nonpolar o-phase (Pbcn) ZrO2 (011) film with 8 layers of metal ions and vacuum on both sides, indexed on a 5.0 × 5.6 × 5.2 Å cell, with 3 H2O taken up on each face per 38 Å² cell; one-shot HSE06 on r²SCAN+rVV10 orbitals and geometries (remark: this method missed its lab check; the Pbcn crystal isn't quite a minimum; sensitive to the arrangement of H; the k-mesh can miss a band edge); ionization energy from the bulk VBM at the surface with the higher vacuum level: 7.63 eV; ionization energy from the bulk VBM at the surface with the lower vacuum level: 7.10 eV
polar orthorhombic HfO2 (space group Pca2_1) with 12.5% of the cations replaced by Nb and 6.25% of the anions replaced by N, stress-free, one quasi-random Hf28Nb4O60N4 cell, uniform polarization reversal with oxygen crossing the cation planes, through Pbcm; r²SCAN+rVV10 (remark: not checked against measurements); polarization reversal barrier: 150.9 meV per formula unit; energy of the switched state relative to the initial state, with the dopant sites unchanged: 11.6 meV per formula unit; c-axis spontaneous polarization, half the polarization change on switching: 67.5 μC/cm2
MoO2I2* → MoOI2* + O* on Mo(111); harmonic transition-state theory on RPBE//rev-vdW-DF2 (remark: it probably has a faster way to split); log10 of the probability of reaction per surface impingement from the gas at 300 °C: 0.0
gaseous TaEtCl, name: chloro(ethyl)tantalum; ωB97X-D3(BJ) (remark: a ground state's spin is unsure); tantalum–carbon distance (centre to ligand): 1.985 Å; r(Ta-Cl): 2.288 Å; θ_C-Ta-Cl: 147 degrees
La2MgCu2 [P4/mbm], r2SCAN structure; r²SCAN+SOC; Fermi velocity averaged over the Fermi surface: 3.52 ×10⁵ m/s
first transition state in the aqueous cleavage of the Si-C bond of SiF3-CH3 (a cluster model of a low-k organosilicate) by HF2⁻, 3 further explicit waters, etchant at 1 mol/L, associative path; at this point: Si-F forms; ωB97M-V/SMD//B3LYP-D4; Si-C Wiberg bond order (bond to the leaving group): 0.84; net atomic charge of the silicon centre from intrinsic atomic orbitals: 1.98 e; IAO atomic charge on the departing C atom: -0.94 e; forming-bond Si–F Wiberg index: 0.17
C vacancy near the interface of SiO2 on 4H-SiC(11-20), 6.8 Å into the 4H-SiC from interface 2, at a site bonded to 4 Si; HSE06 hybrid DFT (remark: one site in one model; this method missed its lab check; includes rebonding); total mass-weighted displacement, 0/-2: 6.4 amu^½ Å
reactant complex of the gas-phase oxidative addition Ru(cymene) + H2O → RuH(cymene)(OH), triplet; cymene: p-cymene; PBE0-D3(BJ)//ωB97X-D3(BJ) (ωB97X-V for some structures) (remark: not checked against measurements); relative enthalpy ΔH at 298 K (isolated reactants taken as zero): -47.4 kJ/mol